Calculated properties

When rhombohedral Ba3W2O9 in R-3m is calculated with WC (remark: doubtful: it includes the strain energy of another functional's geometry), the formation energy is -2.74 eV/atom.

When hexagonal ordered Ba0.5Sr0.5Mg2Ag3 in P6/mmm (+4.5% biaxial strain in the (10-10) plane) is calculated with HSE06, the calculated band gap is 0.00 eV.

We ran GAM on orthorhombic ordered Cs0.5Rb0.5O in C2221 and found that its mean electron effective mass is 1.30 m_e.

When tetragonal Pt5Ni in P4/mmm is calculated with HSE06 (remark: doubtful), the volume is 14.7 Å³/atom.

We ran PET-MAD-S 1.6 (machine-learned potential) on hexagonal LuAlCO in P63mc and found that its bulk modulus is 162 GPa.

When monoclinic ordered CaCu2Te1.5Se0.5 in Cm is calculated with GGA-PBEsol, the lowest optical phonon at the zone centre (negative if imaginary) is 38.32 cm⁻¹.

When orthorhombic MoNi2 in Cmcm is calculated with SevenNet-l3i5 (machine-learned potential), the volume is 12.4 Å³/atom.

When Ga2PSb in P3m1 (+1% uniaxial strain along [1-100], other dimensions held) is calculated with optB88-vdW, the calculated band gap is 0.00 eV.

We ran GGA-PBEsol on tetragonal BeZnSe2 in I-42d and found that its static dielectric constant is 9.2.

When cubic KNaRbIrH6 in F-43m is calculated with r2SCAN+SOC, the mean electron effective mass is 0.47 m_e.

We ran HSE06 on Mg3ZnS2SeTe in Pm (remark: doubtful: it includes the strain energy of another functional's geometry) and found that its energy of mixing from Zn4S2SeTe and Mg4S2SeTe in the Pm structure is -20.10 meV/atom.

We ran GGA-PBEsol on hexagonal ScHf5 in P-62m and found that its density of states within about 0.2 eV of the Fermi level is 0.662 states/eV per atom.

We ran HSE06 on orthorhombic Mg4SO3 in Amm2 and found that its volume is 14.7 Å³/atom.

We ran HSE06 on B2CSe in I-42d and found that its calculated band gap is 1.59 eV.

We ran BEEF-vdW on monoclinic ordered Na0.5Li1.5BF5 in C2/m (+1% biaxial strain in the (001) plane) and found that its energy relative to the unstrained cell is 0.207 meV/atom and its mean in-plane stress, positive in tension is 0.805 GPa.

We ran PBE0 on rhombohedral CaCdSe2 in R-3m (on the lattice of CaMgSe2) and found that its calculated smallest direct gap is 3.685 eV.